First-principles data

AgPd$_{6}$AuSn$_{4}$ (No. 164) by r2SCAN -> heat of formation -0.41 eV per atom
GeSiO4 (F-43m) by PBE (remark: doubtful: it includes the strain energy of another functional's geometry) -> heat of formation -2.09 eV per atom
K$_{4}$ScTaCl$_{12}$ (No. 166) by PET-MAD-S 1.6 (machine-learned potential) -> heat of formation -2.11 eV per atom
As$_{2}$Te$_{2}$S (No. 160) by r2SCAN+rVV10 -> heat of formation 0.01 eV per atom
TaVS$_{5}$ (No. 107) by r2SCAN (remark: doubtful: it includes the strain energy of another functional's geometry) -> heat of formation -0.51 eV per atom
Li5Cr2Fe5O12 (C2) by PBE+U -> heat of formation -2.01 eV per atom
BeSiP$_{2}$ (No. 187) by PET-OMAD-S (machine-learned potential) (remark: doubtful: it includes the strain energy of another functional's geometry) -> heat of formation 0.39 eV per atom
InAlNSb (R3m) by SCAN -> heat of formation -0.07 eV per atom
PbZrO3 (P4mm) by r2SCAN -> heat of formation -2.71 eV per atom
TiPd austenite by PBE -> heat of formation -0.46 eV per atom
ordered Ga$_{0.6}$In$_{0.4}$Sb (No. 160) by PBE (remark: doubtful: it includes the strain energy of another functional's geometry) -> heat of formation -0.12 eV per atom
ordered W$_{0.25}$Mo$_{0.75}$S$_{2}$ (No. 187) by rev-vdW-DF2 -> heat of formation -1.02 eV per atom